Computed values

DFT-PBEsol predicts that Ca/Zr co-doped SrTiO3 perovskite (6 Ca replacing Sr and 6 Zr replacing Ti per 8 f.u.) (one quasi-random cell, stress-free) (remark: not checked against measurements; the perovskite cell's tilts and polarity may come from its cation order) has an energy relative to 0.25 perovskite SrTiO3 + 0.75 perovskite CaZrO3 of 97.6 meV per formula unit.